FrGeF5 [Imma] by r2SCAN → hole mass along the b-axis 8.6 m_e, hole eff. mass (c direction) 9.0 m_e
Cu4NiSi2S7 [P1] by r2SCAN → m_h* (44° from c) 0.37 m_e, hole effective mass at 12° from the normal to the ac plane 0.99 m_e, hole effective mass at 45° from the a axis 7.0 m_e
C3H7NO7Zn [P212121] by r2SCAN+rVV10 → hole mass along the b-axis 2.3 m_e, hole effective mass along a 4.4 m_e, hole eff. mass (c direction) 7.4 m_e
NaPuMo2O8 [I-4] by r2SCAN → effective hole mass parallel to the ab plane 20 m_e
KAgHfCl6 [P-31c] by r2SCAN+rVV10 → effective hole mass parallel to the ab plane 13 m_e
BiGaO3 [Cm] by r2SCAN → hole mass along the b-axis 0.68 m_e, m_h* normal to the bc plane 0.88 m_e, hole eff. mass (c direction) 5.0 m_e
SbP3O9 [Cc] by r2SCAN → hole mass along the b-axis 6.8 m_e, m_h* at 18° from [101] 12 m_e, m_h* at 3° from [10−1] 15 m_e
C13H10BrN3O3 [P-1] by r2SCAN+rVV10 → m_h* at 13° from [110] 0.86 m_e, hole effective mass along [1−10] 2.9 m_e